Calculated properties

At the DFT-r2SCAN level, Cu<sub>3</sub>POSe<sub>3</sub> (Cm, #8) shows a compression modulus of 52 GPa. According to DFT-r2SCAN, Sc5SeS5 (C2/m) has a modulus of elasticity in shear of 56 GPa and an E of 139 GPa. According to the study of adsorption in HSE06 (starting from r2SCAN's structures), a (100) slab of ZrTi<sub>4</sub>N (C2/c, #15) has a HSE06-calculated hydrogen adsorption energy ΔE_H of -1.354 eV. At the DFT-HSE06 level, Ag<sub>8</sub>Al<sub>7</sub>BO<sub>16</sub> (P-3m1, #164) shows a calculated band-gap energy of 2.61 eV. According to DFT-r2SCAN, an interstitial P atom in Sc<sub>6</sub>IrO<sub>12</sub> (R-3, #148) has a volume change on inserting one P atom of 9.8 Å³ and a Δμ<sub>tot</sub> of the cell upon incorporation of a single P atom of 0.00 Bohr magnetons. According to DFT-r2SCAN, a (331) slab of Ca<sub>2</sub>Ga<sub>3</sub> (Fdd2, #43) (remark: on the second side of (331), with the saddle 0.01 eV below the gas) has a dissociative adsorption barrier of gas-phase H<sub>2</sub> (r2SCAN) of 0 eV. At the DFT-r2SCAN level, an interstitial B atom in ScHf<sub>5</sub> (P-62m, #189) shows an E<sub>b</sub> of one added B atom of 0.21 eV, a volume change on inserting one B atom of 11.5 Å³ and a Δμ<sub>tot</sub> of the cell upon incorporation of a single B atom of 0.00 Bohr magnetons. At the r2SCAN+rVV10 level, LaGeBi (Cmcm, #63) shows a degree of elongation of the equilibrium particle shape of 1.04, an ECS flatness of 1.13, a fraction of the Wulff shape covered by the predominant {hkl} family of 20 %, a Wulff-averaged surface energy of 0.873 J m-2, a formation energy at a particle size of 5 nm of -0.650 eV per atom and a sphericity Ψ of the equilibrium particle shape of 0.96.